First-principles data

4H-SiC, nearest-neighbor Si$_{\mathrm{C}}$–B$_{\mathrm{C}}$ pair, 4H polytype, charge 0, spin 1/2, on the quasi-cubic site of C and the quasi-cubic site of C, about C1 symmetry, nucleus: Si with 4 Si at 2.16 to 2.20 Å, part of the defect, 2.95 Å from the atom with the most spin / r2SCAN on HSE06 geometries (remark: the isotropic part lacks core polarization) / isotropic ²⁹Si hyperfine coupling a -51.8 MHz / axial ²⁹Si hyperfine coupling b (A∥ = a + 2b) -29.1 MHz
diamond cubic Si, nearest-neighbor Zn$_{\mathrm{Si}}$–S$_{\mathrm{Si}}$ pair, charge +1, spin 1/2, about Cs symmetry, nucleus: Si with 3 Si at 2.32 to 2.36 Å and 1 Zn at 2.41 Å, with the most spin, mean of 2 alike / PBEsol on HSE06 geometries (remark: probably depends on the cell's size; the isotropic part lacks core polarization) / isotropic ²⁹Si hyperfine coupling a -33.4 MHz / axial ²⁹Si hyperfine coupling b (A∥ = a + 2b) -12.2 MHz